Compound	Symmetry	System	Functional	Result
monoclinic intermetallic Co3Ag2Cu2	#8	-	PBEsol	density of states within about 0.2 eV of the Fermi level 0.949 states/eV per atom; spin polarisation near the Fermi level -63.91 %; largest spin moment on one atom 1.620 μB
Al2TeS4	C2/m	-	rMS-RPBEl	computed band gap 1.91 eV
triclinic C3H5N9	#2	+3% isotropic strain within the (001) plane	rVV10	energy relative to the unstrained cell 2.281 meV/atom; mean in-plane stress, positive in tension 1.190 GPa
MgCd2SSe2	Cm	-	r²SCAN	hole mass (harmonic mean over directions) 0.419 m_e; shear modulus (Hill average) 16.71 GPa; Young's modulus (Hill average) 45.42 GPa; Poisson's ratio (Hill average) 0.359; longitudinal speed of sound in a polycrystal 4.085 km/s